Simulation summary

1. AlN [P6₃mc, #186], wurtzite structure, under a constant hydrostatic pressure of 4 GPa, in shear on (0001) along [1-100], other stresses relaxed, stress and strain counted from the hydrostatic state: DFT (r2SCAN) shortest Al-N distance (among the unstrained crystal's neighbours, at the highest stress) 1.85 Å, longest Al-N distance (among the unstrained crystal's neighbours, at the highest stress) 1.96 Å